Simulation summary

- AlB₃N₄ [Imm2], under an applied pressure of 4 GPa: PBE+D3(BJ) (remark: doubtful) hole mass (harmonic mean over directions) 1.112 m_e
- Ca₃SiSe [Imma], ε_biax = -3% in the (001) plane: PBEsol (remark: doubtful: the gap is so narrow that the bands may be inverted) hole mass (harmonic mean over directions) 0.552 m_e
- Li₅TaO₅ [C2/m], uniaxial ε_[100] = +1.6%, ε⊥ = 0: PBE (remark: doubtful) hole mass (harmonic mean over directions) 1.847 m_e
- ordered AlTe₀.₂₅Se₀.₂₅S₀.₅ [P3m1]: rVV10 hole mass (harmonic mean over directions) 0.313 m_e, shear modulus (Hill average) 17.70 GPa, Young's modulus (Hill average) 44.81 GPa, elastic constant C11 90.76 GPa, elastic constant C12 25.73 GPa
- ordered Mg₀.₅Cd₀.₅SnO₃ [R3]: AM05 hole mass (harmonic mean over directions) 2.315 m_e
- ordered MoS₁.₅Se₀.₅, atomically thin sheet: GFN1-xTB (tight binding) hole mass (harmonic mean over directions) 1.312 m_e
- vacancy-ordered double perovskite rubidium hexachlorostannate: PBE+D3(BJ) (remark: doubtful) hole mass (harmonic mean over directions) 1.498 m_e
- YAl₃N₄ [C2/m], lattice fixed to that of YSc₃N₄: PBE hole mass (harmonic mean over directions) 0.404 m_e
- Na₃NbO₈ [I4̄2m]: WC (remark: doubtful) hole mass (harmonic mean over directions) 4.759 m_e
- ordered Ga₁.₅Al₀.₅O₃ [Cm], ε_biax = -0.5% in the (001) plane: LDA hole mass (harmonic mean over directions) 3.158 m_e
- ZrPtS4 [P2/m], -4.5% biaxial strain in the (100) plane: LAK hole mass (harmonic mean over directions) 0.569 m_e
- ordered GaSe₀.₂₅S₀.₇₅, atomically thin sheet, uniaxial strain of -0.8% in the sheet plane, transverse to the shortest primitive vector: r2SCAN+D3(BJ) hole mass (harmonic mean over directions) 4.153 m_e, energy relative to the unstrained cell 0.588 meV/atom, uniaxial stress, positive in tension -0.666 N/m
- cubic calcium zirconate, under an applied pressure of 1.5 GPa: LDA (remark: doubtful) hole mass (harmonic mean over directions) 1.202 m_e
- HfTiN2O [Cm], +1.12% shear strain between [100] and [010]: PBEsol hole mass (harmonic mean over directions) 0.789 m_e, energy relative to the unstrained cell 0.473 meV/atom, shear stress 1.293 GPa
- LiSbTe2 [R-3m]: PBE hole mass (harmonic mean over directions) 0.632 m_e
- Sc₃In₃AlN₇ [Cm], ε_biax = +2% in the (001) plane: mBJ hole mass (harmonic mean over directions) 1.028 m_e